Relaxed structures from a DFT study of interstitial H near the interface of amorphous HfO2 on monolayer WSe2

They can include metastable forms and reference structures, such as a clean host or a free molecule. Learned potentials proposed many of the starting structures, and made any amorphous part.

A periodic cell (H9Hf50O104Se32W16, charge -1), relaxed in r2SCAN+rVV10:
211
Lattice="13.1978 0 0 0 11.4296 0 0 0 20.1295" pbc="T T T"
Se 8.669 6.419 1.546
Se 2.042 0.672 1.64
Se 5.338 0.702 1.622
Se 8.683 0.683 1.564
Se 11.979 0.685 1.604
Se 0.412 3.535 1.601
Se 3.674 3.506 1.624
Se 6.997 3.531 1.553
Se 10.345 3.531 1.565
Se 2.043 6.408 1.613
Se 5.308 6.399 1.576
Se 11.981 6.396 1.586
Se 0.412 9.259 1.61
Se 3.67 9.301 1.633
Se 7.029 9.284 1.576
Se 10.336 9.269 1.582
W 8.674 2.596 3.217
W 7.012 5.45 3.197
W 10.317 5.445 3.22
W 5.353 8.333 3.223
W 8.672 8.319 3.229
W 7.033 11.181 3.244
W 2.038 2.576 3.298
W 5.36 2.614 3.269
W 11.958 2.589 3.269
W 0.397 5.443 3.268
W 3.677 5.431 3.257
W 2.053 8.309 3.288
W 11.96 8.295 3.262
W 0.402 11.153 3.301
W 3.7 11.172 3.31
W 10.319 11.169 3.257
Se 5.357 6.408 4.843
Se 5.4 0.714 4.944
Se 8.674 0.709 4.911
Se 3.691 3.543 4.941
Se 0.386 3.553 4.949
Se 7.047 3.57 4.879
Se 10.294 3.558 4.905
Se 2.038 6.394 4.931
Se 8.655 6.397 4.865
Se 11.936 6.391 4.93
Se 3.726 9.247 4.949
Se 7.016 9.263 4.896
Se 10.305 9.257 4.924
Se 2.045 0.676 4.981
Se 11.945 0.692 4.95
Se 0.397 9.239 4.958
H 5.859 6.465 7.015
O 5.42 3.448 7.29
H 2.732 5.564 7.399
H 8.361 6.962 7.389
H 0.28 0.327 7.574
O 0.878 2.057 7.726
O 3.5 6.059 7.715
O 0.028 10.831 7.743
O 10.953 2.477 7.804
O 6.17 6.166 7.881
Hf 5.975 1.715 8.024
O 8.278 7.696 8.012
O 3.974 0.981 8.18
O 2.694 9.461 8.171
O 7.997 1.297 8.384
O 13.048 5.021 8.443
Hf 12.643 3.144 8.624
O 1.017 7.625 8.561
Hf 4.954 4.673 8.834
O 10.572 6.35 8.945
O 11.861 8.583 8.864
Hf 2.356 1.915 9.005
O 3.038 3.836 9.029
Hf 3.036 7.598 9.032
O 5.988 11.228 8.972
O 5.03 8.755 9.053
Hf 0.613 9.602 9.111
Hf 4.029 10.562 9.239
Hf 9.876 1.967 9.322
Hf 9.901 8.222 9.301
Hf 12.612 6.682 9.457
Hf 6.615 7.465 9.466
O 8.754 3.685 9.582
O 5.828 2.761 9.675
O 9.842 11.156 9.691
O 2.07 0.029 9.823
O 8.041 9.167 9.856
Hf 7.773 11.201 9.869
O 4.592 6.599 9.977
O 0.814 2.867 10.218
O 6.618 5.343 10.224
O 11.715 1.306 10.26
O 11.283 3.631 10.323
Hf 9.851 5.16 10.553
O 2.075 6.221 10.568
O 2.255 9.058 10.609
H 4.496 4.422 10.704
O 8.823 7.019 10.765
O 13.017 10.51 10.932
Hf 7.238 3.345 10.996
Hf 2.411 4.225 11.04
O 8.366 1.413 11.065
O 3.227 2.196 11.091
O 13.179 7.893 11.101
O 10.488 8.959 11.195
O 11.52 6.071 11.31
O 4.295 10.766 11.317
Hf 11.12 11.073 11.323
O 6.367 7.826 11.577
O 7.052 10.475 11.694
Hf 12.601 2.622 11.786
Hf 5.167 5.96 11.84
Hf 1.663 10.948 11.821
O 8.807 4.324 12.101
Hf 1.787 7.656 12.065
Hf 8.419 8.703 12.054
O 6.284 1.889 12.295
O 0.829 4.234 12.337
Hf 4.392 1.261 12.383
O 3.824 7.822 12.471
O 0.75 1.23 12.639
O 6.249 4.384 12.582
O 3.561 4.89 12.564
Hf 11.713 7.625 12.596
Hf 5.266 9.342 12.599
O 11.246 1.208 12.74
O 9.372 10.648 12.863
Hf 7.631 0.504 13.104
O 1.365 9.441 13.155
O 2.936 0.16 13.313
O 11.759 3.687 13.332
O 0.468 7.012 13.517
O 9.75 8.041 13.492
O 11.924 9.481 13.642
O 5.588 11.286 13.616
O 7.139 8.912 13.708
O 8.549 2.231 13.795
O 3.693 2.486 13.94
Hf 7.835 4.205 13.924
Hf 0.016 5.024 14.106
O 7.982 6.211 14.075
O 11.439 6.186 14.102
O 5.22 6.304 14.082
Hf 10.521 2.37 14.243
Hf 1.886 1.534 14.432
Hf 4.285 4.371 14.456
O 4.797 8.988 14.644
Hf 10.25 9.998 14.741
O 0.69 3.116 14.816
O 2.679 5.563 14.785
Hf 0.362 9.409 15.025
O 6.256 3.888 15.121
O 9.601 4.245 15.129
Hf 9.754 6.482 15.129
Hf 6.625 7.503 15.073
O 7.695 11.335 15.101
O 10.203 0.626 15.302
Hf 3.497 7.277 15.307
O 1.242 11.233 15.418
Hf 5.641 10.718 15.549
O 2.031 8.569 15.808
O 10.16 8.337 15.926
O 11.941 10.306 15.99
O 11.509 2.578 16.084
O 13.123 5.175 16.14
O 7.952 6.81 16.428
O 5.202 7.091 16.445
O 2.296 2.074 16.462
O 6.075 1.128 16.637
O 4.243 3.955 16.559
O 6.69 9.336 16.596
O 4.019 11.055 16.804
Hf 8.325 0.759 16.918
O 8.144 2.843 16.886
Hf 0.248 3.21 16.877
O 12.861 8.007 16.863
Hf 11.407 0.556 17.128
Hf 6.213 3.389 17.101
O 10.226 5.825 17.069
Hf 10.104 3.713 17.242
O 2.963 6.615 17.159
O 9.627 10.587 17.194
Hf 1.962 0.144 17.387
O 0.096 1.178 17.578
Hf 10.831 8.884 17.779
Hf 12.369 6.104 17.907
Hf 1.668 8.013 17.872
O 9.987 1.673 17.987
Hf 3.219 3.108 18.089
O 6.457 5.132 18.085
O 11.907 4.074 18.164
O 1.425 3.777 18.347
Hf 8.18 6.426 18.312
Hf 4.746 6.493 18.276
O 1.385 9.967 18.328
Hf 5.096 0.492 18.408
O 7.328 0.055 18.533
Hf 7.113 9.431 18.537
O 8.883 8.357 18.592
O 5.238 2.559 18.684
O 11.781 10.52 18.685
O 3.12 1.117 18.779
O 9.029 4.573 18.919
O 0.789 6.612 18.909
O 11.256 7.38 18.943
O 6.481 7.502 18.925
H 12.733 10.399 18.872
O 3.604 8.099 18.992
O 3.637 4.959 19.163
H 2.714 5.278 19.236
H 4.114 8.93 19.195
O 5.289 10.093 19.173
H 8.498 3.984 19.472

A periodic cell (H9Hf50O104Se32W16, charge -1), relaxed in r2SCAN+rVV10:
211
Lattice="13.1978 0 0 0 11.4296 0 0 0 20.1295" pbc="T T T"
Se 8.63 0.65 1.541
Se 6.948 3.496 1.519
Se 10.291 3.495 1.546
Se 5.257 6.364 1.538
Se 8.618 6.388 1.52
Se 6.978 9.251 1.545
Se 1.978 0.642 1.606
Se 5.286 0.669 1.578
Se 11.92 0.654 1.586
Se 0.352 3.498 1.577
Se 3.616 3.47 1.589
Se 1.984 6.371 1.582
Se 11.924 6.36 1.563
Se 0.352 9.226 1.581
Se 10.282 9.238 1.561
Se 3.613 9.262 1.589
W 5.306 2.575 3.231
W 8.617 2.562 3.193
W 0.341 5.406 3.242
W 3.623 5.395 3.219
W 6.957 5.414 3.163
W 10.262 5.409 3.199
W 5.296 8.297 3.183
W 8.617 8.286 3.203
W 11.905 8.261 3.237
W 6.971 11.149 3.213
W 10.262 11.136 3.237
W 1.983 2.542 3.269
W 11.903 2.555 3.251
W 1.998 8.276 3.252
W 0.346 11.119 3.275
W 3.646 11.138 3.263
Se 6.984 3.535 4.847
Se 5.3 6.371 4.801
Se 8.594 6.362 4.838
Se 1.999 0.64 4.946
Se 5.331 0.676 4.903
Se 8.607 0.673 4.888
Se 11.89 0.655 4.93
Se 0.335 3.518 4.927
Se 3.644 3.506 4.908
Se 10.235 3.522 4.885
Se 1.986 6.359 4.894
Se 11.882 6.356 4.906
Se 0.345 9.205 4.929
Se 3.672 9.216 4.908
Se 6.954 9.229 4.863
Se 10.249 9.222 4.899
H 5.745 6.801 6.984
O 5.488 3.4 7.319
H 2.695 5.69 7.307
H 8.503 7.059 7.311
H 0.346 0.384 7.543
O 3.463 6.15 7.673
O 0.113 10.879 7.692
O 0.912 2.088 7.763
O 10.956 2.52 7.836
O 6.085 6.422 7.806
O 8.418 7.755 7.977
O 2.813 9.407 8.195
Hf 5.936 1.756 8.345
O 4.038 0.98 8.362
O 7.96 1.421 8.506
O 13.089 5.064 8.472
O 1.014 7.71 8.535
Hf 12.667 3.186 8.625
O 6.088 10.904 8.571
Hf 4.985 4.793 8.657
O 11.921 8.667 8.92
O 3.136 3.821 9.048
O 10.678 6.402 9.03
Hf 2.367 1.916 9.085
Hf 2.947 7.539 9.147
Hf 0.629 9.686 9.113
Hf 4.138 10.473 9.219
Hf 10 8.269 9.327
Hf 9.903 2.025 9.375
Hf 6.807 7.568 9.431
O 4.937 8.478 9.372
O 8.762 3.768 9.621
Hf 12.73 6.708 9.566
O 9.8 11.262 9.746
O 5.756 3.223 9.792
Hf 7.687 11.245 9.841
O 2.074 11.419 9.799
O 8.112 9.213 9.869
O 6.454 5.696 10.109
H 6.152 1.051 10.232
O 0.845 2.949 10.224
O 3.985 5.962 10.229
O 11.754 1.36 10.264
O 11.311 3.671 10.335
Hf 9.914 5.204 10.608
O 1.599 6.275 10.589
O 2.214 9.058 10.628
O 8.829 7.051 10.759
O 13.02 10.596 10.928
Hf 7.326 3.261 11.045
Hf 2.421 4.393 10.96
O 3.204 2.184 11.096
O 8.433 1.467 11.182
O 13.104 8.046 11.207
O 10.491 9.012 11.229
O 4.332 10.757 11.289
Hf 11.119 11.141 11.339
O 11.573 6.086 11.403
O 6.391 7.9 11.578
O 7.08 10.511 11.702
Hf 12.652 2.679 11.8
Hf 5.24 6.099 11.848
Hf 1.671 11.004 11.806
O 8.899 4.301 12.132
Hf 1.705 7.754 12.137
Hf 8.446 8.775 12.064
Hf 4.434 1.291 12.344
O 0.91 4.275 12.363
O 3.795 4.682 12.388
O 3.811 7.814 12.427
O 6.317 2.018 12.479
O 6.408 4.538 12.453
O 0.769 1.269 12.645
Hf 5.274 9.384 12.585
O 11.273 1.267 12.74
Hf 11.685 7.674 12.663
O 9.394 10.682 12.898
Hf 7.663 0.548 13.126
O 1.366 9.515 13.168
O 2.976 0.188 13.277
O 11.815 3.731 13.35
O 9.737 8.068 13.521
O 0.44 7.129 13.627
O 5.61 11.301 13.599
O 7.149 8.95 13.717
O 11.915 9.531 13.692
O 8.592 2.25 13.869
Hf 7.858 4.219 13.914
O 3.718 2.47 13.954
O 5.229 6.318 14.041
Hf 0.07 5.064 14.119
O 7.997 6.222 14.092
O 11.453 6.206 14.156
Hf 10.563 2.414 14.255
Hf 1.909 1.541 14.426
Hf 4.273 4.362 14.401
O 2.665 5.605 14.579
O 4.788 9.006 14.613
O 0.728 3.141 14.825
Hf 10.235 10.037 14.79
O 6.232 3.893 15.047
O 9.624 4.278 15.148
Hf 6.644 7.525 15.06
Hf 0.346 9.401 15.056
O 7.728 11.338 15.11
Hf 9.763 6.498 15.155
Hf 3.503 7.292 15.247
O 10.259 0.656 15.303
O 1.246 11.249 15.415
Hf 5.651 10.73 15.53
O 2.076 8.604 15.779
O 10.179 8.35 15.952
O 11.529 2.607 16.104
O 11.947 10.304 16.056
O 13.169 5.192 16.151
O 7.954 6.85 16.431
O 5.2 7.104 16.395
O 2.308 2.083 16.462
O 4.226 3.993 16.52
O 6.084 1.145 16.609
O 6.684 9.339 16.578
O 12.914 8.008 16.821
O 4.032 11.072 16.783
Hf 8.323 0.79 16.918
O 8.139 2.874 16.868
Hf 0.265 3.225 16.88
Hf 6.199 3.395 17.04
Hf 11.418 0.586 17.139
O 10.208 5.852 17.11
O 2.959 6.583 17.072
O 9.62 10.611 17.167
Hf 10.108 3.737 17.255
Hf 1.964 0.149 17.379
O 0.107 1.19 17.588
Hf 1.696 8.01 17.826
Hf 10.821 8.922 17.797
Hf 12.388 6.133 17.896
O 9.979 1.698 17.988
O 6.461 5.134 18.031
Hf 3.226 3.114 18.073
O 11.916 4.11 18.163
Hf 4.75 6.473 18.214
Hf 8.181 6.431 18.307
O 1.404 9.958 18.302
Hf 5.098 0.501 18.389
O 1.433 3.767 18.366
O 7.319 0.059 18.514
Hf 7.099 9.43 18.522
O 5.244 2.576 18.638
O 8.884 8.37 18.6
O 11.746 10.565 18.722
O 3.132 1.122 18.77
O 9.012 4.572 18.924
O 0.82 6.615 18.878
O 11.306 7.431 18.94
O 6.471 7.497 18.893
O 3.623 8.086 18.918
H 12.69 10.443 18.934
O 3.637 4.971 19.134
H 4.13 8.918 19.134
O 5.277 10.092 19.143
H 2.714 5.286 19.219
H 8.464 3.977 19.454

A periodic cell (H9Hf50O104Se32W16, charge -1), relaxed in r2SCAN+rVV10:
211
Lattice="13.1978 0 0 0 11.4296 0 0 0 20.1295" pbc="T T T"
Se 8.574 0.611 1.55
Se 6.891 3.456 1.522
Se 5.201 6.322 1.537
Se 8.559 6.351 1.525
Se 1.918 0.603 1.608
Se 5.228 0.632 1.581
Se 11.861 0.618 1.597
Se 3.556 3.428 1.588
Se 0.292 3.457 1.58
Se 10.232 3.455 1.553
Se 1.921 6.333 1.579
Se 11.859 6.325 1.558
Se 0.291 9.19 1.584
Se 3.551 9.22 1.59
Se 6.918 9.21 1.556
Se 10.222 9.202 1.57
W 5.248 2.535 3.232
W 8.557 2.523 3.2
W 0.278 5.368 3.24
W 3.561 5.354 3.213
W 6.899 5.373 3.165
W 10.201 5.372 3.202
W 8.559 8.246 3.211
W 11.846 8.223 3.241
W 5.233 8.252 3.185
W 6.911 11.111 3.218
W 10.203 11.098 3.247
W 1.925 2.502 3.273
W 11.843 2.517 3.258
W 1.936 8.235 3.254
W 0.288 11.081 3.282
W 3.586 11.098 3.263
Se 5.235 6.319 4.794
Se 8.533 6.322 4.845
Se 1.943 0.6 4.949
Se 5.269 0.635 4.904
Se 8.546 0.634 4.896
Se 11.833 0.618 4.939
Se 0.276 3.482 4.929
Se 3.589 3.469 4.913
Se 6.924 3.495 4.851
Se 10.175 3.485 4.89
Se 1.925 6.316 4.892
Se 11.823 6.317 4.907
Se 0.286 9.166 4.935
Se 3.611 9.174 4.91
Se 6.891 9.189 4.867
Se 10.191 9.182 4.906
H 5.625 7.062 6.933
H 2.685 5.711 7.317
H 8.52 7.085 7.338
O 5.583 3.457 7.451
H 0.365 0.386 7.561
O 3.455 6.188 7.657
O 6.04 6.634 7.691
O 0.103 10.891 7.719
O 0.966 2.105 7.753
O 10.952 2.571 7.83
O 8.464 7.777 8.011
O 2.778 9.437 8.195
O 4.04 0.991 8.289
Hf 5.918 1.792 8.486
O 13.125 5.054 8.48
O 1.014 7.708 8.538
Hf 12.7 3.171 8.614
Hf 5.022 4.973 8.582
O 7.938 1.529 8.654
O 6.108 11.004 8.726
O 11.933 8.651 8.941
Hf 2.415 1.954 9.082
O 3.301 3.814 9.056
O 10.706 6.357 9.109
Hf 0.627 9.688 9.129
Hf 2.928 7.577 9.163
Hf 4.095 10.519 9.235
O 4.91 8.548 9.338
Hf 9.97 2.085 9.405
Hf 6.779 7.718 9.378
Hf 10.037 8.221 9.388
Hf 12.761 6.678 9.597
H 5.944 3.531 9.684
O 8.773 3.805 9.712
O 2.136 0.036 9.807
O 9.828 11.347 9.754
O 6.451 5.845 9.95
O 8.18 9.259 9.902
Hf 7.73 11.301 9.964
O 11.881 1.382 10.147
O 0.922 3.009 10.197
O 4.012 5.983 10.222
O 11.337 3.665 10.344
O 5.986 1.481 10.531
O 1.643 6.287 10.589
O 2.243 9.075 10.615
Hf 9.947 5.186 10.746
O 8.929 7.051 10.883
O 13.088 10.614 10.933
Hf 7.339 3.137 11.044
Hf 2.523 4.405 10.971
O 3.272 2.246 11.118
O 13.142 8.054 11.219
O 8.499 1.433 11.307
O 10.55 9.056 11.258
O 4.335 10.752 11.298
Hf 11.2 11.185 11.29
O 11.66 6.058 11.451
O 6.421 7.954 11.535
Hf 12.752 2.706 11.775
Hf 5.312 6.13 11.812
O 7.126 10.524 11.764
Hf 1.781 11.021 11.828
Hf 1.746 7.775 12.15
Hf 8.508 8.794 12.101
O 9.048 4.084 12.234
Hf 4.61 1.374 12.307
O 6.588 4.635 12.259
O 1.018 4.281 12.365
O 3.922 4.674 12.38
O 3.852 7.836 12.408
O 0.834 1.276 12.638
O 11.309 1.342 12.596
Hf 5.312 9.415 12.578
Hf 11.739 7.675 12.694
O 6.521 2.238 12.873
O 9.441 10.66 12.958
O 3.091 0.265 13.241
Hf 7.743 0.55 13.236
O 1.461 9.532 13.169
O 11.926 3.747 13.332
O 0.485 7.167 13.644
O 9.786 8.054 13.561
O 5.672 11.342 13.589
O 7.201 8.918 13.732
O 12.004 9.487 13.762
Hf 7.859 4.056 13.896
O 3.786 2.514 13.963
O 5.263 6.321 13.98
O 8.728 2.14 14.114
Hf 0.164 5.079 14.119
O 8.025 6.111 14.1
Hf 10.692 2.409 14.228
O 11.508 6.198 14.18
Hf 1.981 1.545 14.423
Hf 4.246 4.399 14.436
O 2.648 5.673 14.507
O 4.83 9.035 14.585
O 0.8 3.14 14.822
Hf 10.315 9.971 14.812
Hf 6.69 7.453 15.009
O 10.727 0.546 15.083
O 6.209 3.993 15.066
Hf 0.41 9.335 15.115
O 9.656 4.254 15.164
Hf 9.787 6.441 15.156
Hf 3.546 7.347 15.204
O 7.735 11.346 15.185
O 1.262 11.266 15.402
Hf 5.653 10.738 15.536
O 2.248 8.725 15.79
O 10.24 8.284 16.01
O 11.56 2.621 16.108
O 0.024 5.148 16.132
O 12.024 10.126 16.241
O 5.232 7.088 16.347
O 7.977 6.877 16.43
O 2.344 2.079 16.477
O 6.073 1.169 16.641
O 4.198 4.045 16.56
O 13.195 7.833 16.64
O 6.633 9.364 16.63
O 4.045 11.086 16.785
O 8.108 2.902 16.925
Hf 0.283 3.214 16.88
Hf 11.464 0.57 17.044
Hf 8.263 0.811 17.004
Hf 6.172 3.391 17.028
O 2.984 6.57 17.005
O 9.616 10.674 16.961
O 10.191 5.846 17.138
Hf 10.121 3.739 17.244
Hf 1.956 0.123 17.368
O 0.123 1.169 17.583
Hf 12.44 6.17 17.814
Hf 1.75 7.987 17.807
O 9.985 1.666 17.899
Hf 10.663 8.997 17.855
O 6.476 5.122 18.024
Hf 3.209 3.105 18.102
O 11.933 4.142 18.131
Hf 4.742 6.416 18.156
Hf 8.165 6.408 18.293
O 1.419 9.928 18.285
Hf 5.063 0.509 18.409
O 1.414 3.727 18.407
O 7.307 0.034 18.571
O 8.829 8.404 18.642
Hf 6.987 9.395 18.567
O 5.225 2.582 18.654
O 3.115 1.103 18.788
O 11.418 7.539 18.846
O 11.556 10.663 18.782
O 9.015 4.571 18.937
O 0.843 6.594 18.859
O 6.439 7.454 18.893
O 3.66 8.019 18.918
O 3.608 4.975 19.144
H 12.47 10.527 19.081
H 2.689 5.299 19.236
H 4.139 8.859 19.155
O 5.208 10.099 19.186
H 8.447 3.971 19.438

A periodic cell (H9Hf50O104Se32W16, charge -1), relaxed in r2SCAN+rVV10:
211
Lattice="13.1978 0 0 0 11.4296 0 0 0 20.1295" pbc="T T T"
Se 5.317 0.705 1.381
Se 6.955 3.505 1.538
Se 10.329 3.497 1.529
Se 5.286 6.403 1.528
Se 8.65 6.398 1.473
Se 10.339 9.241 1.537
Se 2.053 0.624 1.65
Se 8.639 0.634 1.568
Se 11.973 0.67 1.563
Se 0.409 3.501 1.569
Se 3.684 3.475 1.623
Se 2.032 6.375 1.585
Se 11.968 6.357 1.552
Se 0.392 9.227 1.572
Se 3.634 9.325 1.633
Se 7.022 9.311 1.563
W 6.991 5.481 3.148
W 5.348 2.412 3.239
W 8.664 2.573 3.177
W 11.946 2.565 3.237
W 0.388 5.404 3.237
W 3.689 5.446 3.226
W 10.284 5.419 3.176
W 5.329 8.318 3.182
W 8.703 8.273 3.178
W 11.945 8.264 3.225
W 10.345 11.118 3.219
W 6.834 11.273 3.219
W 2.019 2.55 3.272
W 2.003 8.274 3.256
W 0.353 11.104 3.272
W 3.861 11.248 3.271
Se 8.641 0.663 4.848
Se 7.016 3.547 4.802
Se 5.358 6.418 4.817
Se 8.636 6.378 4.836
Se 7.015 9.278 4.82
Se 2.068 0.624 4.917
Se 11.927 0.674 4.93
Se 0.372 3.522 4.922
Se 3.704 3.51 4.881
Se 10.268 3.533 4.861
Se 2.026 6.363 4.899
Se 11.912 6.353 4.885
Se 0.371 9.203 4.929
Se 10.296 9.223 4.888
Se 3.709 9.265 4.894
Se 5.436 0.732 5.15
H 2.99 5.92 6.949
H 5.906 6.68 6.996
O 5.505 3.469 7.276
H 8.493 7.12 7.26
H 0.353 0.364 7.431
O 0.921 2.098 7.698
O 3.554 6.141 7.71
O 0.154 10.892 7.726
O 10.96 2.578 7.791
O 6.17 6.346 7.872
Hf 5.983 1.69 7.957
O 8.419 7.758 7.988
O 4.041 0.971 8.249
O 2.813 9.435 8.231
O 7.967 1.377 8.45
O 1.051 7.695 8.534
Hf 12.679 3.145 8.611
O 13.133 5.021 8.585
Hf 5.02 4.745 8.679
O 11.952 8.669 8.912
Hf 2.379 1.905 8.955
O 10.702 6.406 9.03
O 6.034 11.163 8.963
O 3.186 3.793 9.092
Hf 3.001 7.549 9.103
Hf 0.662 9.668 9.094
Hf 9.914 2.041 9.302
Hf 10.025 8.272 9.296
Hf 4.088 10.517 9.312
O 5.011 8.54 9.352
Hf 6.85 7.504 9.46
O 8.771 3.764 9.591
Hf 12.747 6.715 9.566
O 5.778 2.901 9.713
O 9.871 11.243 9.668
O 2.155 0.059 9.865
O 8.128 9.215 9.861
Hf 7.805 11.244 9.886
O 11.822 1.357 10.134
O 0.949 2.885 10.213
O 6.487 5.509 10.157
O 4.052 6.028 10.202
O 11.309 3.643 10.326
H 4.409 2.495 10.498
Hf 9.933 5.193 10.598
O 1.639 6.298 10.574
O 2.24 9.081 10.644
O 8.815 7.038 10.717
Hf 2.36 4.458 10.915
O 13.05 10.578 10.913
O 3.595 2.148 10.976
Hf 7.308 3.307 10.997
O 8.395 1.461 11.076
O 13.13 8.026 11.207
O 10.508 9.002 11.214
Hf 11.166 11.147 11.26
O 11.579 6.071 11.399
O 4.34 10.735 11.387
O 6.415 7.831 11.583
O 7.089 10.501 11.709
Hf 12.675 2.658 11.754
Hf 1.67 10.932 11.845
Hf 5.24 6.053 11.874
O 8.856 4.332 12.107
Hf 8.477 8.754 12.069
Hf 1.737 7.742 12.152
O 6.325 1.888 12.347
O 0.894 4.252 12.321
O 3.747 4.675 12.343
O 3.841 7.793 12.44
O 6.339 4.429 12.489
Hf 4.475 1.166 12.561
O 0.804 1.254 12.596
O 11.266 1.289 12.596
Hf 5.316 9.326 12.615
Hf 11.715 7.649 12.674
O 9.398 10.656 12.884
Hf 7.696 0.494 13.174
O 1.371 9.454 13.19
O 2.927 0.134 13.348
O 11.801 3.712 13.289
O 9.758 8.046 13.519
O 0.456 7.051 13.585
O 7.192 8.919 13.72
O 5.632 11.253 13.671
O 8.623 2.223 13.8
O 11.962 9.456 13.761
Hf 7.86 4.191 13.924
O 3.677 2.446 13.96
O 5.243 6.278 14.049
Hf 0.047 5.028 14.104
O 7.988 6.19 14.116
Hf 10.595 2.385 14.213
O 11.448 6.178 14.155
Hf 4.267 4.343 14.394
Hf 1.847 1.504 14.471
O 2.671 5.582 14.555
O 4.845 8.964 14.63
O 0.65 3.076 14.791
Hf 10.265 9.963 14.804
O 6.226 3.818 15.03
O 10.565 0.553 15.088
O 9.615 4.239 15.132
Hf 6.654 7.515 15.102
O 7.713 11.411 15.149
Hf 9.761 6.458 15.181
Hf 0.357 9.309 15.154
Hf 3.521 7.265 15.255
O 1.169 11.233 15.439
Hf 5.619 10.7 15.636
O 2.198 8.652 15.768
O 10.184 8.286 15.996
O 11.48 2.597 16.09
O 13.155 5.126 16.11
O 11.946 10.134 16.208
O 5.207 7.082 16.414
O 2.266 2.069 16.452
O 4.203 3.975 16.489
O 7.954 6.836 16.464
O 13.128 7.825 16.647
O 6.045 1.108 16.701
O 6.673 9.344 16.651
O 3.984 11.065 16.807
O 8.098 2.851 16.862
Hf 0.221 3.193 16.887
Hf 8.232 0.768 17.038
Hf 6.166 3.375 17.047
O 2.96 6.527 17.05
O 9.568 10.641 16.959
Hf 11.406 0.559 17.053
O 10.194 5.808 17.108
Hf 10.081 3.711 17.257
Hf 1.927 0.115 17.4
O 0.062 1.164 17.584
Hf 12.406 6.133 17.829
Hf 1.718 7.958 17.823
O 9.944 1.643 17.925
Hf 10.635 8.974 17.868
O 6.444 5.114 18.017
Hf 3.183 3.113 18.067
O 11.898 4.096 18.131
Hf 4.721 6.427 18.233
O 1.376 9.902 18.247
O 1.391 3.763 18.345
Hf 8.132 6.396 18.354
Hf 5.037 0.516 18.502
O 7.285 0.017 18.62
O 5.187 2.601 18.633
O 8.813 8.385 18.631
Hf 6.979 9.397 18.666
O 3.072 1.132 18.772
O 11.362 7.49 18.829
O 11.483 10.658 18.767
O 8.98 4.54 18.916
O 0.802 6.58 18.86
O 6.43 7.445 18.921
O 3.6 8.016 18.94
O 3.605 4.937 19.134
O 5.155 10.05 19.117
H 4.073 8.859 19.186
H 12.328 10.591 19.233
H 2.698 5.263 19.303
H 8.498 3.973 19.538
